DFT results

Formula	Space group	Case	Method	Remark	Result
monoclinic Fe2MnNi5Pt2	C2/m, No. 12	-	WC	-	DOS near EF (about ±0.4 eV) 0.882 states/eV per atom; spin polarization near the Fermi level -41.89 %; largest local magnetic moment (spin contribution) 3.499 Bohr magnetons
tetragonal Ag2InY3(1 1 0) surface	P4/mmm, No. 123	10.2 Å slab	HSE06 hybrid DFT	doubtful: it includes the strain energy of another functional's geometry	E_surf 1.04 J/m^2